Calculated properties

Task: estimate the r2SCAN result for a neutral O vacancy in Ba2ZnOsO6 [Fm-3m] (O-rich).
Answer: formation energy 3.2 eV